DFT-HSE06 gives a vacancy–H defect pair (Vac_C–H_i) in cubic diamond (C) (charge -1, spin 1, about C3v symmetry, nucleus: C with 4 C at 1.49 to 1.55 Å, 1.49 Å from the atom with the most spin, mean of 3 alike) an isotropic ¹³C hyperfine coupling a of -10.0 MHz, an axial ¹³C hyperfine coupling b (A∥ = a + 2b) of 0.63 MHz, a net spin on the atom (in its Voronoi cell) of -0.007 electrons, a net s spin on the atom (in its PAW sphere) of -0.003 electrons and a net p spin on the atom (in its PAW sphere) of -0.013 electrons. DD-PBE0 on HSE06 geometries predicts that Ni on Si's site in 4H-SiC [P63mc] (4H polytype, charge -1, spin 3/2, on the hexagonal site of Si, about C3v symmetry, nucleus: C with 3 Si at 1.85 Å and 1 Ni at 1.98 Å, 1.98 Å from the atom with the most spin, mean of 3 alike) has an isotropic ¹³C hyperfine coupling a of 14.2 MHz, an axial ¹³C hyperfine coupling b (A∥ = a + 2b) of 6.09 MHz and a net spin on the atom (in its Voronoi cell) of 0.222 electrons.